{"formula": "(100) HPbOBr surface", "sg": "Pnma", "case": "3.6 Å thin film", "xc": "LDA", "conduction band minimum below the vacuum level [eV]": 3.68}